DFT results

CsLiS (P4/nmm, #129) / PET-OMAD-S (machine-learned potential) / elastic constant C44 16.06 GPa / Poisson's ratio (Hill average) 0.207 / longitudinal speed of sound in a polycrystal 3.352 km/s / transverse speed of sound in a polycrystal 2.037 km/s / elastic Debye temperature 229.3 K
KSr3Zn2 (P4mm) / hybrid DFT (HSE06) / density of states within about 0.2 eV of the Fermi level 0.841 states/eV per atom
CsCl-type FeSi, under biaxial strain of +2% in the (110) plane, other dimensions fixed / DFT (LDA) (remark: doubtful: the average over energy may be far from the value at the Fermi level itself, and can even change the other way) / density of states within about 0.2 eV of the Fermi level 0.378 states/eV per atom
NaAgGa$_2$Te$_4$ (I$\bar{4}$, #82), biaxial ε$_∥$ = -1.5%, (001) plane / MN15-L / theoretical smallest direct gap 1.405 eV
MgTi$_2$Ta (Cmmm, #65) / r2SCAN+SOC (remark: doubtful: it includes the strain energy of another functional's geometry) / formation energy 0.08 eV/atom
Sc2Cl2IBr3 (P1) / r2SCAN+D3(BJ) / hole mass (harmonic mean over directions) 1.339 m_e / highest zone-centre vibration of the computed cell 321.3 cm⁻¹ / energy of mixing from ScClI2 and ScClBr2 in the C2/m structure 4.109 meV/atom
KMg4As3 (R-3m), on the lattice of KMg4Sb3 / DFT-PBEsol / theoretical smallest direct gap 0.245 eV
Na$_2$In$_2$TeSe$_3$ (C2, #5) / MACE-MPA-0 (machine-learned potential) / formation energy -0.77 eV/atom
ceria (CeO$_2$) (Fm$\bar{3}$m, #225), +4.5% [001]/[110] shear strain / DFT (r2SCAN) / mean distance to the nearest neighbour 2.310 Å / shortest distance from Ce to its first shell of neighbours 2.310 Å / longest distance from Ce to its first shell of neighbours 2.401 Å
ZnInGaTe3S (P1) / MACE-MPA-0 (machine-learned potential) / bulk modulus 32 GPa
Ca$_2$AuSn (P4/mmm, #123) / DFT-PBEsol (remark: doubtful) / mean Fermi velocity 6.948 10⁵ m/s
LiIn$_2$PS$_2$ (I$\bar{4}$m2, #119) / DFT-PBEsol / formation energy -0.69 eV/atom
BaAuGe$_3$ (I4mm, #107) / DFT-PBEsol / phonon-limited resistivity at 300 K 17.5 μΩ cm
Cd$_3$HgZn$_2$Te$_6$ (Cm, #8) / rev-vdW-DF2 / hole mass (harmonic mean over directions) 0.089 m_e
MnAl$_2$Te$_4$ (I$\bar{4}$2m, #121), +3.38% [001]/[110] shear strain / DFT (LDA) / largest spin moment on one atom 4.038 μB / energy relative to the unstrained cell 2.275 meV/atom / shear stress 0.729 GPa
Pb$_6$STe$_5$ (P$\bar{3}$m1, #164) / optB86b-vdW / hole mass (harmonic mean over directions) 0.136 m_e